Simulation summary

1. LaB$_4$C$_2$ (space group #38), Zr incorporated on the La sublattice (Zr$_{La}$), 1 of 4 replaced: DFT (PBE) substitution energy 2.12 eV
2. In$_3$Se$_2$S (space group #8), free-standing 2D crystal, 1 ML: PBE+D3(BJ) formation energy per atom -0.45 eV atom⁻¹
3. CrSi$_2$ (space group #139), Re incorporated on the Cr sublattice (Re$_{Cr}$), 1 of 9 replaced: vdW-DF DOS within ~0.4 eV of E$_F$ 0.154 states/eV per atom
4. In$_4$Se$_3$S (space group #156), neutral missing S atom (V$_{S}$), periodic cell with 32 atoms: r2SCAN+D3(BJ) computed largest gap near E$_F$ 0.622 eV, computed occupied-unoccupied gap 0.622 eV